{"formula": "LiCdScF₆", "sg": "P-31c", "xc": "HSE06 hybrid DFT", "calculated smallest direct gap [eV]": 7.76, "calculated band gap including spin-orbit coupling [eV]": 7.70}
{"formula": "Cs₃Pm₂YS₆", "sg": "C2/m", "xc": "HSE06 hybrid DFT", "remark": "4f levels left out", "calculated smallest direct gap [eV]": 3.30}
{"formula": "LiTeO2Cl", "sg": "P21/m", "xc": "HSE06 hybrid DFT", "calculated smallest direct gap [eV]": 4.21, "calculated band gap including spin-orbit coupling [eV]": 3.81, "calculated direct gap E_g,dir with spin-orbit coupling included [eV]": 4.16}
{"formula": "Pb₂Sb₂O₇", "sg": "Ima2", "xc": "HSE06 hybrid DFT", "calculated smallest direct gap [eV]": 3.35, "calculated band gap including spin-orbit coupling [eV]": 3.12, "calculated direct gap E_g,dir with spin-orbit coupling included [eV]": 3.33}
{"formula": "orthorhombic Sr₂Si", "xc": "GW (G0W0 from r2SCAN)", "calculated smallest direct gap [eV]": 0.93, "renormalisation factor Z at the valence-band maximum": 0.71, "Z_CBM": 0.74, "calculated band gap including spin-orbit coupling [eV]": 0.94, "calculated direct gap E_g,dir with spin-orbit coupling included [eV]": 0.94}
{"formula": "MgMn2(PO4)2", "sg": "Amm2", "xc": "HSE06 hybrid DFT", "calculated smallest direct gap [eV]": 4.88}
{"formula": "Rb2Te3", "sg": "Immm", "xc": "HSE06 hybrid DFT", "calculated smallest direct gap [eV]": 1.30, "calculated band gap including spin-orbit coupling [eV]": 1.11, "calculated direct gap E_g,dir with spin-orbit coupling included [eV]": 1.20}
{"formula": "Co₃AsO₈", "sg": "C2/m", "xc": "HSE06 hybrid DFT", "calculated smallest direct gap [eV]": 2.62}
{"formula": "Lu₃B₅O₁₂", "sg": "Pmna", "xc": "HSE06 hybrid DFT", "calculated smallest direct gap [eV]": 7.24, "calculated band gap including spin-orbit coupling [eV]": 7.14}
{"formula": "Ce₂OCl₃", "sg": "C2/m", "xc": "HSE06 hybrid DFT", "calculated smallest direct gap [eV]": 1.79}
{"formula": "Cs₃Sc₂US₆", "sg": "C2/m", "xc": "HSE06 hybrid DFT", "calculated smallest direct gap [eV]": 0.55}
{"formula": "Ba6N3H2I", "sg": "P-3m1", "xc": "HSE06 hybrid DFT", "calculated smallest direct gap [eV]": 1.96, "calculated band gap including spin-orbit coupling [eV]": 1.95, "calculated direct gap E_g,dir with spin-orbit coupling included [eV]": 1.95}
{"formula": "SrCoPaO₅", "sg": "C2/c", "xc": "HSE06 hybrid DFT", "calculated smallest direct gap [eV]": 3.08, "calculated band gap including spin-orbit coupling [eV]": 3.01}
{"formula": "C₁₂H₁₂CoS", "sg": "C2", "xc": "HSE06 hybrid DFT", "calculated smallest direct gap [eV]": 2.26, "calculated band gap including spin-orbit coupling [eV]": 2.17}
{"formula": "Tl₂Ni₃Se₄", "sg": "Fmmm", "xc": "r2SCAN meta-GGA", "calculated smallest direct gap [eV]": 0.32, "calculated band gap including spin-orbit coupling [eV]": 0.22}
{"formula": "Sr₂HfO₄", "sg": "P4₂/ncm", "xc": "HSE06 hybrid DFT", "calculated smallest direct gap [eV]": 5.48, "calculated band gap including spin-orbit coupling [eV]": 5.41, "calculated direct gap E_g,dir with spin-orbit coupling included [eV]": 5.45}